crystal & case & theory & remark & binding energy (positive if bound) relative to interstitial F 7.0 Å into the amorphous InGaZnO₄, Fermi level at the VBM of amorphous InGaZnO₄ [eV] \\
\hline
W substituting for Ga together with added F near the amorphous SiO₂/amorphous InGaZnO₄ interface (structural model 2) & 6.8 Å into the a-InGaZnO₄ from interface 1 & r²SCAN & one site in one model; includes a wider rearrangement of the stack; a lower state of another sort isn't counted; not checked against measurements & 0.66 \\